Relaxed structures from a DFT study of Sn on Si's site near the interface of Si4O5N2 on Si(001)

They can include metastable forms and reference structures, such as a clean host or a free molecule. Learned potentials proposed many of the starting structures, and made any amorphous part.

A periodic cell (H6N22O54Si153Sn, charge -2), relaxed in r2SCAN:
236
Lattice="11.5491 0 0 0 11.5491 0 -0.5436 -0.5228 28.8671" pbc="T T T"
O 10.888 7.364 0.207
O 0.425 11.304 0.333
Si 2.142 3.225 0.443
O 3.311 11.299 0.351
Si 10.335 11.434 0.506
O 5.08 6.045 0.606
Si 4.957 11.267 0.633
Si 4.566 7.577 0.674
Si 5.19 3.285 0.772
O 1.633 4.683 0.992
Si 9.444 7.464 1.034
Si 8.489 3.712 1.088
Si 2.276 7.744 1.071
Si 1.861 11.366 1.165
Si 9.618 1.776 1.849
O 5.581 8.092 1.843
Si 5.445 5.222 2.024
Si 9.529 9.607 1.982
Si 5.537 1.482 2.113
Si 1.715 5.788 2.185
Si 1.902 1.813 2.289
Si 9.353 5.538 2.261
Si 5.555 9.681 2.303
Si 1.823 9.504 2.475
Si 7.619 1.742 3.229
Si 11.4 1.867 3.425
Si 7.353 5.668 3.428
Si 7.615 9.689 3.443
Si 3.645 5.584 3.542
Si 11.327 5.658 3.526
Si 3.767 1.714 3.642
Si 11.313 9.499 3.551
Si 3.722 9.585 3.781
Si 7.498 3.675 4.704
Si 11.365 -0.064 4.824
Si 7.471 7.646 4.754
Si 7.574 -0.018 4.857
Si 3.709 3.688 4.924
Si 11.377 3.729 4.867
Si 3.701 7.529 4.915
Si 11.314 7.572 4.896
Si 3.679 -0.086 5.095
Si 9.47 -0.088 6.22
Si 1.748 3.695 6.238
Si 5.662 3.683 6.215
Si 9.401 3.719 6.161
Si 1.728 7.564 6.218
Si 5.631 7.584 6.235
Si 9.37 7.579 6.196
Si 1.682 -0.105 6.271
Si 5.677 11.425 6.274
Si 9.415 5.642 7.548
Si 1.724 1.796 7.621
Si 5.628 1.786 7.609
Si 9.445 1.817 7.581
Si 1.745 5.639 7.582
Si 5.648 5.63 7.562
Si 1.717 9.496 7.569
Si 5.605 9.495 7.604
Si 9.437 9.514 7.552
Si 3.678 1.767 8.931
Si 3.697 5.641 8.922
Si 11.352 5.641 8.928
Si 3.642 9.507 8.912
Si 7.533 9.507 8.943
Si 11.357 9.498 8.926
Si 7.534 1.773 8.959
Si 11.36 1.792 8.962
Si 7.532 5.637 8.958
Si 3.652 -0.15 10.303
Si -0.179 -0.146 10.322
Si 7.516 -0.143 10.34
Si -0.177 3.706 10.299
Si 3.679 3.688 10.268
Si 7.517 3.693 10.286
Si -0.171 7.592 10.279
Si 3.657 7.596 10.269
Si 7.531 7.587 10.29
Si 9.434 3.65 11.62
Si 1.766 3.663 11.641
Si 5.593 3.692 11.634
Si 9.463 7.607 11.63
Si 5.581 7.66 11.615
Si 1.755 -0.161 11.697
Si 5.558 -0.152 11.675
Si 9.451 -0.148 11.691
Si 1.744 7.554 11.66
Si 9.477 5.617 12.844
Si 5.534 5.698 12.853
Si 5.557 1.766 13.02
Si 1.75 5.587 12.969
Si 1.737 1.76 13.065
Si 9.436 1.766 13.057
Si 1.798 9.459 13.074
Si 5.609 9.522 13.112
Si 9.444 9.493 13.072
Si 7.513 5.775 14.044
Si -0.222 5.43 14.249
Si 3.691 5.671 14.31
Si -0.196 1.705 14.439
Si 7.473 1.726 14.381
Si 3.668 1.811 14.435
Si -0.157 9.406 14.389
Si 3.704 9.451 14.521
Si 7.551 9.616 14.511
Si 7.323 3.859 15.283
Si -0.137 7.354 15.524
Si 7.524 7.543 15.596
Si 3.602 3.802 15.742
Si -0.199 -0.252 15.791
Si 3.722 -0.11 15.802
Si -0.277 3.604 15.832
Si 3.728 7.469 15.873
Si 7.61 -0.026 16.043
Si 9.058 3.847 16.748
Si 5.61 4.443 16.788
Si 9.479 7.065 16.777
Si 1.677 6.859 16.912
Si 1.731 0.175 16.998
H 1.713 1.674 17.006
Si 5.772 6.793 16.95
Si 1.69 4.362 17.051
Si 5.566 -0.062 17.29
N 9.281 5.411 17.419
Si 9.663 -0.074 17.451
O 8.289 2.739 17.766
O 1.36 7.808 18.219
O 5.356 10.092 18.196
O 6.027 3.945 18.332
N 5.624 1.333 18.391
N 9.766 7.616 18.411
O 9.438 10.206 18.438
O 10.237 1.073 18.5
O 1.966 3.701 18.534
O 6.274 6.949 18.51
Si 6.878 2.583 18.58
Si 9.694 5.991 18.957
Si 1.823 -0.072 19.324
Si 9.365 8.915 19.411
O 11.124 5.436 19.473
O 3.405 8.642 19.545
Si 4.414 9.918 19.537
N 3.538 -0.129 19.576
Si 1.795 8.348 19.671
Si 4.513 1.299 19.754
N 1.025 1.472 19.92
Si 7.126 7.036 19.895
Si 10.848 1.295 20.009
Si 1.901 3.024 20.012
N 7.78 8.644 20.005
N 1.162 9.967 19.988
O 7.361 2.301 20.083
N 8.479 5.912 20.129
N 3.467 2.506 20.532
O 1.348 7.088 20.675
O 10.356 9.007 20.74
O 7.541 -0.321 20.77
O 10.071 2.482 20.79
Si 0.431 5.686 20.843
O 5.396 9.685 20.799
O 10.618 -0.026 20.908
H 6.123 6.808 20.933
O 1.307 4.271 20.958
Si 7.002 9.727 21.061
Si 7.011 1.159 21.204
Si -0.097 10.158 21.15
N 5.334 1.11 21.297
Si 9.009 5.642 21.749
H 2.849 0.519 22.036
Si 3.856 1.582 22.036
N 10.74 5.865 22.05
Si 9.215 2.647 22.192
O 8.605 4.14 22.19
O 7.94 1.649 22.42
O 8.083 6.71 22.537
O 7.316 9.276 22.594
O 0.616 10.245 22.599
Si 7.233 7.825 23.331
O 10.189 2.347 23.403
O 5.645 7.448 23.365
O 3.975 2 23.596
Si 10.953 6.128 23.766
H 0.885 4.431 24.005
O 10.806 7.706 24.141
Si 1.042 10.82 24.094
O 2.545 -0.117 24.303
N 0.828 5.39 24.338
O 3.245 8.119 24.32
O 0.033 0.454 24.424
H 7.109 4.36 24.395
O 9.588 5.516 24.425
Si 4.715 7.539 24.692
Si 10.573 1.65 24.823
Si 3.597 0.995 24.869
N 7.84 7.765 24.926
N 0.895 9.464 25.105
N 7.103 4.982 25.189
Si 8.388 6.1 25.348
O 4.928 0.227 25.382
O 4.603 6.063 25.38
Si 10.918 8.765 25.381
O 9.796 9.924 25.413
Si 2.2 8.47 25.538
O 9.289 0.935 25.562
O -0.331 2.788 25.69
N 5.391 8.649 25.822
O 3.045 1.932 26.046
Si 1.276 5.502 26.029
Si 7.076 8.858 26.046
N 7.303 10.578 26.03
Si 5.72 5.168 26.176
O 1.811 7.044 26.164
Si 8.943 11.051 26.233
O 2.46 4.449 26.395
Si 5.937 -0.077 26.64
N 5.082 3.685 26.749
O 2.955 9.354 26.655
O 10.88 8.015 26.8
Si 3.387 3.255 26.955
N 8.888 6.208 26.961
N -0.006 5.33 27.094
Si 4.454 9.112 27.176
O 6.468 1.318 27.254
O 6.291 6.046 27.433
Sn 10.574 3.396 27.543
Si 10.495 6.568 27.468
O 7.446 8.401 27.565
O 9.271 11.039 27.831
Si 6.092 2.788 27.874
N 5.094 10.556 27.876
Si 7.626 6.813 27.963
O 0.605 2.222 28.177
O 4.393 7.901 28.228
O 7.51 3.457 28.34
N 3.186 2.851 28.637
H 1.18 7.431 28.589

A periodic cell (H6N22O54Si153Sn, charge -2), relaxed in r2SCAN:
236
Lattice="11.5491 0 0 0 11.5491 0 -0.5436 -0.5228 28.8671" pbc="T T T"
Si 9.347 3.528 0.215
O 10.868 7.424 0.195
O 3.313 11.339 0.3
O 0.443 11.367 0.25
Si 10.353 11.435 0.48
O 5.137 6.03 0.597
Si 4.952 11.261 0.621
Si 2.166 3.541 0.749
Si 4.566 7.543 0.659
Si 5.168 3.294 0.81
Si 2.276 7.595 1.044
O 9.783 4.814 1.067
Si 9.446 7.629 1.063
Si 1.867 11.374 1.117
Si 9.577 1.729 1.789
O 5.589 8.095 1.801
Si 5.493 5.237 2.034
Si 9.565 9.713 1.987
Si 5.492 1.468 2.116
Si 1.821 5.544 2.078
Si 1.892 1.813 2.302
Si 5.554 9.679 2.276
Si 9.491 5.782 2.387
Si 1.834 9.449 2.382
Si 7.592 1.747 3.228
Si 11.375 1.897 3.405
Si 7.422 5.607 3.413
Si 7.627 9.686 3.393
Si 3.69 5.575 3.531
Si 11.362 9.507 3.529
Si -0.057 5.665 3.556
Si 3.749 1.72 3.672
Si 3.714 9.577 3.736
Si 7.504 3.659 4.738
Si 7.537 7.628 4.709
Si 11.382 -0.056 4.799
Si 7.601 -0.033 4.817
Si 3.722 3.697 4.937
Si 11.39 3.735 4.878
Si 3.732 7.533 4.893
Si 11.406 7.59 4.897
Si 3.684 11.442 5.077
Si 5.691 -0.107 6.244
Si 9.492 -0.086 6.2
Si 1.763 3.7 6.25
Si 5.664 3.696 6.235
Si 9.421 3.717 6.168
Si 1.79 7.582 6.238
Si 5.676 7.577 6.196
Si 9.428 7.558 6.166
Si 1.696 -0.093 6.265
Si 9.437 5.643 7.545
Si 9.455 9.504 7.524
Si 1.745 1.801 7.623
Si 5.639 1.787 7.604
Si 9.465 1.811 7.574
Si 1.76 5.647 7.586
Si 5.658 5.645 7.559
Si 1.744 9.512 7.572
Si 5.647 9.497 7.566
Si 3.696 1.766 8.933
Si 11.369 5.641 8.934
Si 3.71 5.651 8.928
Si 3.681 9.517 8.898
Si 7.558 9.507 8.929
Si 11.373 9.503 8.915
Si 7.55 1.773 8.95
Si 11.375 1.79 8.96
Si 7.547 5.646 8.951
Si 3.676 -0.151 10.306
Si -0.17 -0.145 10.323
Si 7.532 -0.145 10.333
Si -0.16 3.705 10.302
Si 3.695 3.691 10.27
Si 7.53 3.695 10.277
Si -0.167 7.597 10.278
Si 3.668 7.606 10.272
Si 7.543 7.592 10.288
Si 9.444 3.65 11.616
Si 1.781 3.66 11.64
Si 5.608 3.693 11.629
Si 9.471 7.617 11.631
Si 5.595 7.665 11.615
Si 1.769 -0.163 11.691
Si 5.577 -0.152 11.676
Si 9.463 -0.145 11.692
Si 1.754 7.568 11.654
Si 9.484 5.62 12.838
Si 5.544 5.697 12.848
Si 5.568 1.769 13.016
Si 1.757 5.593 12.959
Si 1.751 1.759 13.065
Si 9.441 1.768 13.06
Si 1.801 9.467 13.074
Si 5.619 9.528 13.116
Si 9.447 9.5 13.081
Si 7.519 5.771 14.048
Si -0.214 5.435 14.247
Si 3.696 5.673 14.307
Si -0.188 1.709 14.442
Si 7.477 1.728 14.388
Si 3.683 1.814 14.436
Si -0.151 9.417 14.4
Si 3.706 9.457 14.524
Si 7.555 9.621 14.527
Si 7.32 3.857 15.295
Si -0.135 7.358 15.524
Si 7.517 7.541 15.595
Si 3.608 3.803 15.745
Si -0.203 -0.24 15.806
Si 3.734 -0.102 15.808
Si -0.27 3.611 15.834
Si 3.724 7.472 15.868
Si 7.611 -0.021 16.055
Si 9.059 3.844 16.752
Si 5.613 4.444 16.801
Si 9.475 7.071 16.762
Si 1.679 6.848 16.9
Si 5.764 6.789 16.942
Si 1.738 0.196 16.995
H 1.711 1.692 17.028
Si 1.693 4.364 17.049
Si 5.571 -0.055 17.307
N 9.273 5.416 17.416
Si 9.66 -0.055 17.465
O 8.296 2.753 17.804
O 1.365 7.789 18.221
O 5.355 10.102 18.225
N 5.632 1.33 18.437
O 6.024 3.945 18.356
N 9.753 7.622 18.408
O 6.251 6.97 18.513
O 9.439 10.224 18.462
O 10.22 1.078 18.552
Si 6.882 2.59 18.608
O 1.967 3.713 18.55
Si 9.679 5.999 18.943
Si 1.825 -0.064 19.314
Si 9.358 8.92 19.406
O 11.1 5.431 19.48
N 3.535 -0.123 19.617
O 3.402 8.644 19.571
Si 4.408 9.923 19.554
Si 1.791 8.346 19.661
Si 4.513 1.303 19.788
N 1.025 1.475 19.941
Si 7.11 7.052 19.882
Si 10.852 1.29 20.043
Si 1.896 3.029 20.019
N 7.775 8.653 20.017
N 1.153 9.967 19.96
O 7.367 2.306 20.12
N 8.46 5.922 20.121
N 3.458 2.511 20.567
O 1.326 7.093 20.683
O 10.35 8.998 20.742
O 7.533 -0.318 20.815
Si 0.418 5.689 20.832
O 5.387 9.688 20.825
O 10.098 2.47 20.869
H 6.125 6.824 20.941
O 10.634 -0.03 20.956
O 1.296 4.278 20.976
Si 6.992 9.726 21.074
Si -0.092 10.14 21.128
Si 7.006 1.166 21.235
N 5.329 1.132 21.35
Si 8.984 5.638 21.724
N 10.715 5.849 22.048
H 2.856 0.511 22.078
Si 3.839 1.597 22.067
Si 9.197 2.664 22.226
O 8.57 4.148 22.192
O 7.948 1.641 22.459
O 8.078 6.684 22.568
O 7.294 9.256 22.612
O 0.659 10.178 22.571
Si 7.211 7.803 23.329
O 5.624 7.41 23.377
O 10.125 2.471 23.515
O 3.904 2.034 23.64
Si 10.912 6.127 23.745
H 1.06 4.56 23.858
O 10.758 7.708 24.109
Si 1.009 10.797 24.051
O -0.083 0.391 24.283
N 0.802 5.416 24.334
O 3.205 8.082 24.33
O 2.461 -0.071 24.354
H 7.045 4.39 24.376
O 9.589 5.504 24.484
Si 4.686 7.515 24.693
Si 10.538 1.59 24.802
Si 3.539 1.022 24.906
N 7.813 7.742 24.935
N 0.857 9.461 25.096
N 7.078 4.952 25.215
Si 10.875 8.766 25.34
O 4.87 0.222 25.375
O 4.572 6.043 25.399
Si 8.353 6.087 25.363
O 9.756 9.926 25.386
Si 2.164 8.475 25.536
O 9.254 0.938 25.583
O -0.202 2.571 25.763
N 5.357 8.632 25.814
Si 1.259 5.525 26.004
Si 7.039 8.838 26.039
N 7.264 10.56 26.007
O 3.018 1.926 26.14
Si 5.692 5.156 26.2
O 1.759 7.058 26.194
Si 8.898 11.033 26.222
O 2.392 4.445 26.415
Si 5.888 -0.109 26.616
O 2.925 9.36 26.643
N 5.029 3.682 26.775
O 10.826 8.011 26.759
Si 3.335 3.279 27.023
N 8.844 6.17 26.994
N -0.07 5.345 27.055
O 6.418 1.286 27.232
Si 4.42 9.095 27.17
Sn 10.676 3.47 27.379
O 6.273 6.031 27.453
Si 10.431 6.605 27.472
O 7.42 8.391 27.558
O 9.244 11.029 27.811
Si 6.014 2.734 27.867
N 5.077 10.529 27.859
Si 7.593 6.814 28.002
O 4.347 7.868 28.197
O 7.453 3.382 28.256
O 0.501 2.673 28.526
H 1.209 7.295 28.551
N 3.134 2.994 28.731

A periodic cell (H6N22O54Si153Sn, charge -2), relaxed in r2SCAN:
236
Lattice="11.5491 0 0 0 11.5491 0 -0.5436 -0.5228 28.8671" pbc="T T T"
O 10.934 7.3 0.143
O 0.394 11.286 0.327
O 3.257 11.285 0.363
Si 2.2 3.849 0.524
Si 10.298 11.387 0.545
Si 9.292 3.709 0.581
O 5.218 6.053 0.563
Si 4.6 7.547 0.627
Si 4.909 11.273 0.655
Si 5.145 3.323 0.778
Si 9.49 7.424 1.001
Si 2.311 7.518 1.019
O 1.637 2.464 1.111
Si 1.815 11.162 1.194
O 5.591 8.106 1.785
Si 9.466 1.704 1.886
Si 5.505 5.243 2.012
Si 9.544 9.541 1.981
Si 5.398 1.499 2.117
Si 1.833 5.538 2.126
Si 9.418 5.457 2.174
Si 5.544 9.677 2.295
Si 1.808 9.269 2.421
Si 1.689 1.51 2.466
Si 7.498 1.68 3.287
Si 11.39 5.515 3.448
Si 7.43 5.567 3.391
Si 7.614 9.622 3.412
Si 11.212 1.748 3.547
Si 3.716 5.565 3.534
Si 11.317 9.391 3.546
Si 3.653 1.729 3.67
Si 3.695 9.539 3.742
Si 7.47 3.625 4.743
Si 7.503 7.568 4.712
Si 7.541 11.446 4.849
Si 3.685 3.689 4.945
Si 11.345 3.663 4.892
Si 11.337 7.445 4.852
Si 3.707 7.507 4.913
Si 11.304 11.35 4.875
Si 3.626 11.42 5.065
Si 5.633 3.663 6.24
Si 9.381 3.68 6.186
Si 1.728 7.51 6.208
Si 5.652 7.529 6.209
Si 9.39 7.495 6.17
Si 1.724 3.671 6.255
Si 1.654 11.398 6.28
Si 5.63 11.386 6.255
Si 9.418 11.389 6.255
Si 5.61 1.746 7.602
Si 1.713 1.76 7.62
Si 9.434 1.769 7.586
Si 1.726 5.609 7.596
Si 5.63 5.605 7.574
Si 9.397 5.6 7.566
Si 1.698 9.443 7.561
Si 5.602 9.449 7.58
Si 9.409 9.431 7.551
Si 3.666 1.738 8.932
Si 3.681 5.621 8.935
Si 11.338 5.616 8.944
Si 3.636 9.468 8.9
Si 7.515 9.465 8.946
Si 11.339 9.468 8.923
Si 7.518 1.743 8.956
Si 11.349 1.763 8.966
Si 7.514 5.617 8.972
Si -0.192 -0.171 10.325
Si 3.647 -0.182 10.299
Si 7.508 -0.174 10.337
Si -0.182 3.68 10.307
Si 3.671 3.663 10.274
Si 7.504 3.666 10.287
Si -0.189 7.573 10.292
Si 3.643 7.575 10.286
Si 7.51 7.564 10.311
Si 1.76 3.648 11.644
Si 9.424 3.635 11.62
Si 5.585 3.677 11.635
Si 9.45 7.606 11.642
Si 5.566 7.652 11.631
Si 1.748 -0.175 11.693
Si 5.551 -0.167 11.673
Si 9.442 -0.157 11.694
Si 1.731 7.553 11.669
Si 9.469 5.608 12.841
Si 5.526 5.683 12.854
Si 5.552 1.755 13.019
Si 1.744 5.58 12.966
Si 1.739 1.75 13.068
Si 9.43 1.758 13.064
Si 1.789 9.462 13.082
Si 5.603 9.524 13.124
Si 9.435 9.495 13.089
Si 7.505 5.774 14.047
Si -0.225 5.438 14.249
Si 3.686 5.67 14.313
Si -0.196 1.716 14.446
Si 7.468 1.731 14.389
Si 3.673 1.817 14.44
Si -0.161 9.43 14.411
Si 3.696 9.465 14.534
Si 7.545 9.632 14.531
Si 7.315 3.864 15.295
Si -0.135 7.366 15.52
Si 7.513 7.549 15.589
Si -0.197 -0.221 15.82
Si 3.739 -0.091 15.817
Si -0.27 3.621 15.837
Si 3.608 3.807 15.754
Si 3.726 7.477 15.866
Si 7.625 -0.007 16.061
Si 9.064 3.867 16.743
Si 5.615 4.46 16.804
Si 9.475 7.092 16.756
Si 5.768 6.805 16.946
Si 1.682 6.869 16.898
Si 1.748 0.222 17.003
H 1.718 1.718 17.024
Si 1.694 4.383 17.051
Si 5.588 -0.025 17.305
N 9.271 5.438 17.411
Si 9.68 -0.009 17.489
O 8.308 2.775 17.793
O 1.385 7.842 18.202
O 5.376 10.134 18.224
N 5.657 1.361 18.435
O 6.038 3.975 18.36
N 9.765 7.647 18.399
O 6.262 7.004 18.513
O 9.482 10.256 18.471
O 10.226 1.126 18.587
Si 6.902 2.624 18.608
O 1.972 3.736 18.552
Si 9.687 6.024 18.935
Si 1.847 -0.026 19.322
Si 9.389 8.947 19.404
O 11.117 5.455 19.456
N 3.559 -0.085 19.62
Si 1.818 8.388 19.644
O 3.429 8.682 19.568
Si 4.434 9.963 19.556
Si 4.541 1.34 19.784
Si 7.127 7.095 19.879
N 1.046 1.507 19.96
Si 1.915 3.062 20.025
N 7.799 8.696 20.006
N 1.178 10.002 19.959
Si 10.871 1.326 20.078
O 7.401 2.365 20.12
N 8.474 5.96 20.119
N 3.484 2.551 20.564
O 1.36 7.126 20.654
O 10.385 9.018 20.739
O 7.57 -0.255 20.788
Si 0.44 5.734 20.8
O 5.421 9.74 20.821
H 6.144 6.873 20.941
O 10.647 -0.01 20.962
O 10.153 2.498 20.95
O 1.317 4.322 20.974
Si 7.03 9.79 21.054
Si -0.065 10.17 21.129
Si 7.049 1.224 21.234
N 5.369 1.18 21.34
Si 9.01 5.699 21.722
N 10.744 5.939 22.009
H 2.904 0.557 22.087
Si 3.884 1.644 22.061
O 8.61 4.209 22.206
Si 9.234 2.724 22.293
O 7.98 1.694 22.47
O 8.11 6.762 22.554
O 7.357 9.346 22.593
O 0.699 10.237 22.566
Si 7.259 7.898 23.314
O 5.667 7.529 23.354
O 3.971 2.089 23.629
O 10.103 2.581 23.632
H 1.303 4.861 23.648
Si 10.971 6.253 23.691
Si 1.019 10.894 24.037
O 10.792 7.824 24.099
O -0.1 0.466 24.237
N 0.92 5.607 24.215
H 7.131 4.442 24.319
O 3.271 8.228 24.298
O 2.471 0.031 24.354
O 9.666 5.603 24.426
Si 4.734 7.616 24.673
Si 3.581 1.093 24.898
Si 10.574 1.661 24.877
N 7.856 7.833 24.916
N 7.137 5.047 25.127
N 0.888 9.57 25.1
O 4.622 6.119 25.336
Si 8.418 6.168 25.297
O 4.892 0.3 25.426
Si 10.914 8.855 25.356
O 9.783 9.999 25.432
Si 2.233 8.628 25.506
O 9.31 1.001 25.668
O -0.054 2.545 25.826
N 5.403 8.696 25.831
Si 1.38 5.697 25.875
Si 7.086 8.912 26.044
N 7.288 10.64 26.041
O 3.061 2.043 26.1
Si 5.766 5.24 26.124
O 1.891 7.197 26.169
Si 8.925 -0.449 26.281
O 2.473 4.558 26.307
O 2.988 9.507 26.617
Si 5.923 -0.021 26.667
N 5.136 3.765 26.739
O 10.891 8.079 26.767
Si 3.45 3.406 26.924
N 0.027 5.467 26.863
N 8.898 6.24 26.92
Si 4.458 9.17 27.177
O 6.479 1.376 27.27
O 6.317 6.122 27.377
Si 10.486 6.629 27.391
Sn 0.014 3.532 27.512
O 7.481 8.45 27.558
Si 6.076 2.826 27.914
Si 7.655 6.857 27.939
N 5.092 10.6 27.904
O 9.232 11.034 27.872
O 4.324 7.93 28.188
O 9.869 3.044 28.313
O 7.413 3.505 28.516
H 1.225 7.23 28.538
N 3.172 3.139 28.62

A periodic cell (H6N22O54Si153Sn, charge -1, net moment 1 μB), relaxed in r2SCAN:
236
Lattice="11.5491 0 0 0 11.5491 0 -0.5436 -0.5228 28.8671" pbc="T T T"
O 10.89 7.385 0.204
O 0.418 11.318 0.314
O 3.304 11.302 0.334
Si 2.176 3.197 0.471
Si 9.379 3.821 0.54
Si 10.327 11.425 0.474
O 5.022 6.022 0.581
Si 4.535 7.564 0.648
Si 4.949 11.245 0.626
Si 5.2 3.27 0.802
O 1.575 4.652 0.957
Si 9.442 7.494 1.036
Si 2.254 7.737 1.054
Si 1.855 11.347 1.151
Si 9.6 1.786 1.805
O 5.571 8.068 1.804
Si 5.397 5.231 2.015
Si 9.531 9.624 1.976
Si 5.519 1.456 2.12
Si 9.373 5.525 2.201
Si 1.697 5.774 2.16
Si 1.895 1.784 2.292
Si 5.541 9.654 2.281
Si 1.815 9.491 2.464
Si 7.606 1.73 3.248
Si 11.383 1.883 3.413
Si 7.354 5.595 3.371
Si 7.606 9.663 3.403
Si 3.618 5.566 3.532
Si 11.327 5.642 3.511
Si 11.31 9.495 3.542
Si 3.756 1.713 3.654
Si 3.716 9.572 3.766
Si 7.485 3.659 4.723
Si 7.49 7.601 4.695
Si 7.587 -0.052 4.825
Si 11.357 -0.065 4.807
Si 3.694 3.684 4.93
Si 11.368 3.729 4.868
Si 3.691 7.518 4.897
Si 11.306 7.563 4.879
Si 3.674 11.449 5.083
Si 9.47 -0.089 6.211
Si 1.737 3.691 6.245
Si 5.644 3.684 6.222
Si 9.399 3.711 6.165
Si 1.722 7.549 6.205
Si 5.64 7.557 6.194
Si 9.364 7.555 6.178
Si 1.677 -0.104 6.26
Si 5.678 -0.112 6.251
Si 9.409 5.634 7.549
Si 1.706 9.488 7.548
Si 9.423 9.501 7.532
Si 1.718 1.79 7.62
Si 5.624 1.783 7.606
Si 9.439 1.81 7.58
Si 1.735 5.636 7.584
Si 5.642 5.63 7.559
Si 5.62 9.485 7.562
Si 3.674 1.762 8.929
Si 3.69 5.64 8.921
Si 11.345 5.633 8.931
Si 3.648 9.502 8.881
Si 7.527 9.502 8.933
Si 11.348 9.492 8.91
Si 7.528 1.771 8.959
Si 11.354 1.785 8.962
Si 7.525 5.633 8.958
Si -0.187 -0.154 10.318
Si 3.653 -0.161 10.291
Si 7.511 -0.15 10.336
Si -0.18 3.7 10.302
Si 3.676 3.685 10.269
Si 7.512 3.691 10.29
Si -0.181 7.59 10.275
Si 3.654 7.598 10.261
Si 7.524 7.585 10.288
Si 9.43 3.647 11.624
Si 1.764 3.659 11.641
Si 5.587 3.691 11.637
Si 9.457 7.608 11.629
Si 5.576 7.661 11.613
Si 1.753 -0.168 11.687
Si 5.553 -0.156 11.673
Si 9.446 -0.153 11.69
Si 1.741 7.559 11.651
Si 9.474 5.618 12.845
Si 5.528 5.699 12.854
Si 5.55 1.763 13.021
Si 1.747 5.59 12.964
Si 1.738 1.754 13.062
Si 9.433 1.762 13.059
Si 1.795 9.458 13.071
Si 5.605 9.522 13.114
Si 9.438 9.491 13.075
Si 7.508 5.776 14.048
Si -0.222 5.437 14.252
Si 3.684 5.676 14.316
Si -0.195 1.704 14.442
Si 7.469 1.726 14.384
Si 3.664 1.81 14.442
Si -0.159 9.408 14.389
Si 3.699 9.452 14.526
Si 7.546 9.614 14.516
Si 7.319 3.86 15.289
Si -0.137 7.36 15.532
Si 7.519 7.543 15.602
Si 3.599 3.805 15.747
Si -0.198 -0.254 15.794
Si 3.721 -0.111 15.812
Si -0.274 3.609 15.834
Si 3.721 7.473 15.884
Si 7.609 -0.028 16.045
Si 9.06 3.853 16.749
Si 5.61 4.442 16.798
Si 9.477 7.075 16.782
Si 1.671 6.873 16.929
Si 1.728 0.165 17.014
H 1.705 1.663 17.039
Si 5.769 6.789 16.957
Si 1.688 4.373 17.056
Si 5.569 -0.064 17.296
Si 9.664 -0.069 17.449
N 9.283 5.418 17.424
O 8.295 2.748 17.775
O 1.349 7.826 18.24
O 5.359 10.094 18.214
O 6.028 3.941 18.345
N 5.634 1.33 18.405
N 9.765 7.623 18.424
O 10.244 1.093 18.487
O 1.964 3.71 18.543
O 6.275 6.949 18.52
O 9.445 10.222 18.458
Si 6.886 2.583 18.587
Si 9.699 5.995 18.958
Si 1.827 -0.069 19.345
Si 9.368 8.926 19.423
O 11.128 5.438 19.48
Si 4.415 9.922 19.55
N 3.543 -0.123 19.599
O 3.4 8.651 19.564
Si 1.79 8.36 19.693
Si 4.523 1.302 19.762
N 1.031 1.478 19.933
Si 7.131 7.035 19.896
Si 10.852 1.315 19.991
Si 1.909 3.028 20.015
N 7.784 8.641 20.021
N 1.168 9.979 20.048
O 7.379 2.293 20.091
N 8.486 5.908 20.139
N 3.476 2.512 20.542
O 1.349 7.092 20.695
O 7.544 -0.33 20.802
O 10.092 2.505 20.793
Si 0.443 5.686 20.839
O 10.35 9.027 20.767
O 5.393 9.681 20.817
O 10.588 -0.003 20.885
H 6.141 6.805 20.948
O 1.32 4.276 20.974
Si 6.998 9.718 21.074
Si 7.023 1.158 21.213
Si -0.121 10.197 21.17
N 5.345 1.122 21.313
Si 9.019 5.628 21.746
Si 3.866 1.596 22.039
H 2.861 0.53 22.06
N 10.753 5.849 22.058
Si 9.237 2.64 22.191
O 8.629 4.134 22.226
O 7.965 1.644 22.428
O 8.103 6.679 22.571
O 7.303 9.251 22.611
O 0.522 10.378 22.656
Si 7.233 7.798 23.332
O 10.223 2.316 23.406
O 5.649 7.398 23.381
O 3.979 2.023 23.605
Si 10.963 6.126 23.756
H 1.065 4.529 23.913
O 10.815 7.708 24.118
Si 1.013 10.89 24.145
O 2.533 -0.086 24.326
O 3.233 8.078 24.327
H 7.101 4.368 24.388
N 0.849 5.412 24.36
O 9.628 5.515 24.471
O 0.069 0.539 24.642
Si 4.709 7.502 24.695
Si 3.597 1.023 24.871
Si 10.479 1.663 24.864
N 7.841 7.744 24.937
N 0.886 9.482 25.1
N 7.121 4.956 25.21
Si 10.91 8.777 25.341
O 4.923 0.259 25.407
O 4.605 6.028 25.401
Si 8.396 6.088 25.352
O 9.783 9.93 25.37
O 9.188 0.92 25.532
Si 2.194 8.492 25.527
O 10.908 2.878 25.788
N 5.379 8.621 25.818
O 3.037 1.965 26.049
Si 1.313 5.532 26.03
Si 7.058 8.833 26.04
N 7.277 10.551 26.028
Si 5.737 5.149 26.194
O 1.795 7.077 26.2
Si 8.909 11.026 26.205
O 2.46 4.461 26.451
O 2.954 9.384 26.631
Si 5.931 -0.086 26.65
N 5.112 3.666 26.792
O 10.852 8.028 26.768
Si 3.414 3.259 26.976
N 8.888 6.17 26.983
N 0.011 5.371 27.115
Si 4.442 9.105 27.162
O 6.487 1.292 27.299
O 6.298 6.02 27.461
Si 10.475 6.613 27.468
Sn 10.775 3.533 27.634
O 7.444 8.387 27.56
O 9.274 11.035 27.796
Si 6.126 2.762 27.919
N 5.091 10.537 27.875
Si 7.622 6.809 27.976
O 0.646 2.239 28.145
O 4.356 7.88 28.196
O 7.558 3.42 28.355
H 1.162 7.446 28.575
N 3.208 2.836 28.655
